Calculated properties

Within r2SCAN+SOC, the (11-20) surface of YScSe2 [R3m] (5.7 Å film) is found to have a calculated band gap of 0.00 eV.

Sn₈Bi₂AsP₃ [Pm] was studied in GGA-PBEsol, where its density equals 7.172 g/cm³, its mean distance to the nearest neighbour equals 2.817 Å, its lattice constant a equals 6.992 Å, its lattice constant b equals 4.075 Å, its lattice constant c equals 12.70 Å and its β of the conventional cell equals 100.8 °.

The neutral S vacancy (VS) (site 4 of 7) in TiMo₃S₇Se [Pm] (24-atom supercell, elemental reference states) was studied in r2SCAN+D3(BJ), where its formation energy equals 2.01 eV.

Sb replacing Ge (SbGe) (8-fold site) in Ca₅Ge₃ (calcium germanide) [I4/mcm] (1/12 substitution) was studied in rSCAN (remark: doubtful: it includes the strain energy of another functional's geometry), where its substitution energy equals -1.55 eV.